Simulation summary

According to RPBE//r2SCAN+rVV10, the reaction Ge (adatom) + Si (top layer) → Ge (top layer) + Si (adatom) (incorporation of an adatom) on clean Si(001)-2×1 (2.36 nm² cell) (remark: not checked against measurements) has an incorporation energy ΔE (exothermic negative) of 0.06 eV.